Computed values

Formula & Space group & System & Method & Remark & Result \\
\hline
CuAl & C2/m & Cu excess of 0.2 at.%, monoclinic cell setting with β = 125° & PBEsol + transition-state theory with r2SCAN vibrations & the same calculation in r2SCAN missed its lab check on diffusion in compounds; leaves out a mechanism that could be faster; a lower path may exist & Ea of Al net-transport diffusivity (not tracer) at 300 °C, ∥ c 1.74 eV; log₁₀(Dc / cm² s⁻¹) for net Al transport at 100 °C (non-tracer) -25.4; log₁₀(Dc / cm² s⁻¹) for net Al transport at 300 °C (non-tracer) -17.3; log₁₀(Dc / cm² s⁻¹) for net Al transport at 400 °C (non-tracer) -15.0 \\
H2(ads) → 2 H(ads) on Rh(111) covered with 2.0 CH2CHCH2 nm⁻² & - & cell cross-section 1.01 nm^2 & harmonic transition-state theory on optB88-vdW//rev-vdW-DF2 & the same calculation in rev-vdW-DF2 missed its lab check on clean surfaces' barriers & log10 of the reverse reaction rate per site in s⁻¹ at unit coverages and 300 °C 8.7; log10 of the probability of reaction per impinging gas molecule at 300 °C, provided the layer does not block it 0.0 \\
methylated amorphous SiO2 (a model of SiOCH), with 2.8 Si-CH3 and 1.4 OH per nm² & - & reaction OH* + FC6H4NH2 → C6H5FN* + H2O, 1.45 nm² cell, gas at 10 Pa & transition-state theory on HSE06-D3(BJ)//r2SCAN+rVV10 & r2SCAN+rVV10 missed its lab check on sticking probabilities; one patch of a glass that a learned potential made; the slab may have a lower form; with estimated vibrations & Ea(from adsorbed state, 250 °C) in the Arrhenius rate law 1.79 eV; lg(k/s⁻¹) for the reaction starting from the adsorbed state, 250 °C -5.3; log10 of the backward rate constant (s⁻¹) at 250 °C 2.0; base-10 logarithm of the reactive sticking coefficient, 250 °C -14.0 \\
mixed Mo/Se divacancy in a suspended 2H-MoSe2 monolayer & - & - & r2SCAN+rVV10 & such values missed their lab check & trap level Et − Ev (2-/-) 1.75 eV; trap depth Ec − Et (2-/-) -0.18 eV; CTL (-1/-2) w.r.t. vacuum -3.83 eV \\
reaction Ru(acac)2(CO)2* → Ru(CH3C(O)CHC(CH2)O)(acac)(CO)2* + H* on Ru(0001) precovered with 1.9 acac per nm² & - & 1.59 nm² cell, acac: acetylacetonate & harmonic transition-state theory on optB88-vdW//rev-vdW-DF2 & the same calculation in rev-vdW-DF2 missed its lab check on clean surfaces' barriers; any barrier to entering the layer is left out; may be too fast, as any rise to the separated fragments isn't counted & log10 of the probability of reaction per impinging gas molecule at 300 °C, provided the layer does not block it 0.0 \\
gaseous IrCp(C4H6) & - & name: (butadiene)(cyclopentadienyl)iridium & ωB97M-V//ωB97X-D3(BJ) & - & energy change on structural relaxation of the cation after vertical ionization -0.48 eV \\
rock salt ZnO with Cd on 8.33% of the cation sites & - & stress-free, one quasi-random Zn44Cd4O48 cell & r2SCAN+rVV10 & - & effective coordination number around Zn 5.9; mean bond length around Zn 2.133 Å; effective coordination number around Cd 6.0; mean bond length around Cd 2.267 Å; effective coordination number around O 5.9; mean bond length around O 2.141 Å \\
dissociation of adsorbed SiI3CH2CHCH2 into SiI2CH2CHCH2* and I* on Si-terminated NiSi2(111) & - & - & harmonic transition-state theory on rev-vdW-DF2 & this method missed its lab check on barriers & base-10 logarithm of the forward reaction rate constant in s⁻¹ at 200 °C 6.9; base-10 logarithm of the forward reaction rate constant in s⁻¹ at 300 °C 8.0; base-10 logarithm of the forward reaction rate constant in s⁻¹ at 400 °C 8.7; log10 of the reverse reaction rate per site in s⁻¹ at unit coverages and 300 °C -2.2; log10 of the reactive sticking probability at 300 °C -1.0 \\